Simulation summary

## V2TiSiC4 (P3m1)
hybrid DFT (HSE06) results
lowest zone-centre optic mode frequency (negative when imaginary): 108.7 cm-1

## V4W2ZrHfGe4 (I4mm)
PET-OMat-S (machine-learned potential) results
lowest zone-centre optic mode frequency (negative when imaginary): 14.48 cm-1

## Ti2SnO6 (P-31m)
rigid-ion Morse (force field) results
lowest zone-centre optic mode frequency (negative when imaginary): 200.1 cm-1

## Rh2TaB4 (Immm), +1.5% [001] uniaxial strain, lateral dimensions fixed
DFT (r2SCAN) results
lowest zone-centre optic mode frequency (negative when imaginary): 108.2 cm-1

## L10 FeNi (P4/mmm), under biaxial strain of +1% in the (110) plane
HSE03 results
lowest zone-centre optic mode frequency (negative when imaginary): 199.7 cm-1

## Y3H3I2ClBr3 (Cm), same cell size and shape as Ac3H3I2ClBr3
rVV10 results
lowest zone-centre optic mode frequency (negative when imaginary): 55.29 cm-1

## GaTi2C (R3m)
PET-MAD-S 1.6 (machine-learned potential) results
lowest zone-centre optic mode frequency (negative when imaginary): 117.3 cm-1

## Ti2Hf2O (P4/mmm), -1% strain applied along the [110] axis
PET-OMAD-S (machine-learned potential) results
lowest zone-centre optic mode frequency (negative when imaginary): 122.8 cm-1

## Sn2Si3C3 (Pm), same cell size and shape as Ge2Si3C3
DFT (r2SCAN) results
lowest zone-centre optic mode frequency (negative when imaginary): 82.28 cm-1

## NaBiZr2O6 (Imm2)
MACE-MPA-0 (machine-learned potential) results
lowest zone-centre optic mode frequency (negative when imaginary): -46.77 cm-1

## Ti2AuNiAl2 (P-6m2)
DFT (PBEsol) results
lowest zone-centre optic mode frequency (negative when imaginary): 77.85 cm-1
ρ_ab (phonon-limited, 300 K): 115.4 uOhm cm
phonon-limited resistivity along the c axis at 300 K: 22.20 uOhm cm
electron-phonon coupling strength λ: 0.665
electron MFP at 300 K: 2.138 nm

## Zn2Cd3S2Te3 (Imm2)
DFT (PBEsol) results
lowest zone-centre optic mode frequency (negative when imaginary): 35.11 cm-1

## Zn4SSe3 (P-43m), at a pressure of 6 GPa
DFT (PBEsol) results
lowest zone-centre optic mode frequency (negative when imaginary): 62.31 cm-1
direction-averaged lattice contribution to the thermal conductivity at 300 K: 15.56 W m-1 K-1
direction-averaged lattice contribution to the thermal conductivity at 300 K with every element isotopically pure: 16.28 W m-1 K-1

## PbBaF4 (P4/mmm)
DFT (PBEsol) results
lowest zone-centre optic mode frequency (negative when imaginary): 54.98 cm-1
average electronic part of the relative permittivity: 2.878
zero-frequency electronic refractive index (directional average): 1.696
birefringence n_∥ − n_⊥ relative to the optic axis: -0.022

## PbHg2MgTe4 (I-4)
DFT (PBEsol) results
lowest zone-centre optic mode frequency (negative when imaginary): 19.11 cm-1
average electronic part of the relative permittivity: 10.22
zero-frequency electronic refractive index (directional average): 3.197

## Zn4Hg2TeSSe4 (C2), sheared by +2.4% between the [100] and [010] axes
hybrid DFT (HSE06) results
lowest zone-centre optic mode frequency (negative when imaginary): 24.87 cm-1